Calculated properties

When Mo3Co3SnGeSi2 in Pm is calculated with PET-OMat-S (machine-learned potential) (remark: doubtful: the cell and its end members may not have kept one structure), the energy of mixing from Mo3Co3Ge2Si2 and Mo3Co3Sn2Si2 in the Pm structure is 29.87 meV/atom.
We ran DFT-PBE on Ta2Ti2P3N in I4/mmm (remark: doubtful: it includes the strain energy of another functional's geometry) and found that its energy of mixing from TaTiN2 and TaTiP2 in the P4/mmm structure is 191.3 meV/atom.
When a Te dopant on a Se site (Te_Se) (next to 1 Bi and 2 Sb) in BiSbSe2I2 in Pmn2_1 (1 in 8) is calculated with PBE+D3 (remark: doubtful: it includes the strain energy of another functional's geometry), the substitution energy is 0.37 eV.
We ran DFT-PBE on the (110) CrMnTe2 surface in P4/mmm (5.7 Å film) and found that its mean distance to the nearest neighbour is 2.756 Å, its distance between the film's outermost nuclei is 3.284 Å and its shortest distance between two atoms is 2.752 Å.